First-principles data

With r2SCAN+rVV10, we obtain for the InGeS3(0001) surface (P-31m, no. 162) a valence band maximum below the vacuum level of 6.5 eV.